ZrBaP2 [R-3m] was studied in DFT (PBEsol), where its ΔHf equals -1.20 eV atom⁻¹.